HSE run on Na2AgBi3S6 (sodium silver bismuth sulfide) (C2/m, #12) (remark: doubtful: the step to a band edge, which was taken from another method's bands, may not hold here) finished: calculated min. direct gap = 2.032 eV
GGA-PBE run on YSc2GaN4 (yttrium scandium gallium nitride) (P4/mmm, #123), (001)-plane biaxial strain: -1.5% finished: cell length a = 3.243 Å, unit cell dimension c = 9.054 Å, mass per unit volume = 5.312 g cm⁻³, mean nearest-neighbour (NN) spacing = 2.155 Å, min. Sc–1NN distance = 2.109 Å, distance from Sc to its farthest first-shell neighbor = 2.418 Å
PET-OMat-S+D3(BJ) (machine-learned potential) run on MgCd2Zn3Se6 (magnesium cadmium zinc selenide) (P31m, #157) finished: V/N = 25.1 Å^3/atom
GGA-PBE run on Cd4Zn3Se7 (Imm2) finished: V/N = 27.0 Å^3/atom
GGA-PBE run on SrCeCuO4 (strontium cerium copper oxide) (I4mm, #107) (remark: doubtful) finished: D(E) averaged from about 0.2 eV below to about 0.2 eV above E_F = 0.532 states/eV per atom
r²SCAN run on CaCuP (calcium copper phosphide) (P63/mmc, #194) (remark: without LO-TO splitting) finished: highest optical phonon frequency at Γ = 301 cm-1
GGA-PBE run on CdZnS2 (P-4m2), -0.5% biaxial strain in the (110) plane finished: V/N = 22.9 Å^3/atom
WC run on Rb-Au compound RbAu5 (P6/mmm, #191), cell parameters taken from KAu5 finished: Fermi-level density of states = 0.231 states/eV per atom
HSE06@PBE run on beta-Ge3N4 (P63/m), +0.8% uniaxial strain along [0001] finished: calculated energy band gap = 3.23 eV
optB86b-vdW run on Li-Mg-Pd-Au compound LiMgPdAu (F-43m, #216) finished: lowest Γ-point phonon frequency excluding acoustic modes (imaginary reported as negative) = 128.9 cm-1
PET-MAD-S 1.6 (machine-learned potential) run on Ta-Mo-W compound TaMoW2 (Pmmm, #47) finished: bulk elastic modulus = 203 GPa
r²SCAN+D3(BJ) run on Se1 Te3 W2 (Pm, #6) (remark: doubtful) finished: unit cell dimension c = 14.03 Å
SevenNet-l3i5 (machine-learned potential) run on Ni-Cu-Al compound NiCuAl3 (P-3m1, #164) finished: lowest Γ-point phonon frequency excluding acoustic modes (imaginary reported as negative) = 74.38 cm-1
MACE-MPA-0 (machine-learned potential) run on Ge3 Si4 Sn5 (P3m1, #156) finished: formation energy = 0.12 eV per atom
LDA run on CrVS4 (chromium vanadium sulfide) (P-6m2, #187) finished: D(E) averaged from about 0.2 eV below to about 0.2 eV above E_F = 0.487 states/eV per atom, max. atomic spin moment m_s = 0.000 μB
GGA-PBE run on Ge1 O3 Sn1 (Pm-3m, #221) finished: bulk elastic modulus = 152 GPa